Task: estimate the r²SCAN result for near-interfacial V_O defect with one H atom added, a-SiO2 on a-InGaZnO4, model #2 (distance from interface 1 into the amorphous SiO2: 1.7 Å) (remark: one site in one model; includes a wider rearrangement of the stack; the passivant doesn't stay bonded at the defect; binding against interstitial H probably comes from the glass's unlike sites, not an attraction; an unsure charge correction; not checked against measurements).
Answer: EB, positive when bound, relative to interstitial H 5.0 Å deep in amorphous SiO2, EF at the centre of the amorphous InGaZnO4 gap 1.64 eV